DFT results

Formula; Space group; System; Theory; Remark; Theoretical band gap [eV]
RbTlSc2S4; P-6m2, #187; -; DFT (PBEsol); -; 1.2
CrCl6; P-31m, #162; keeping the MoCl6 lattice; mTASK; -; 0.0
AgSc2AsSe2; I-4m2, #119; keeping the AgIn2AsSe2 lattice; HSE06 hybrid DFT; -; 1.9
YGeTaO6; P312, #149; ε_biax = -3% in the (0001) plane; mBJ; -; 5.4
C20H10N4O2; P-1; at 3 GPa; HSE06+D3(BJ); -; 1.7
Mg2Cd3ZnS6; P2/m, #10; under uniaxial strain of -3% in the [001] direction; DFT (PBEsol); doubtful: the gap is so narrow that the bands may be crossed or inverted; 0.1
HfCrRuAl; F-43m, #216; ε_biax = +0.8% in the (111) plane; r²SCANh; -; 0.6
Cu4PdSn; C2; -; HSE12s; -; 0.0
SrBiCuS2Se; Cmcm, #63; keeping the SrYCuS2Se lattice; HSE06 hybrid DFT; -; 2.4
ScCa2TaO6; Fm-3m, #225; -; BEEF-vdW; -; 3.2
V4GaGeC2; P-6m2; -; DFT (PBEsol); -; 0.0
Co2PtCu4; Imm2, #44; keeping the Co2PtNi4 lattice; HSE06 hybrid DFT; -; 0.0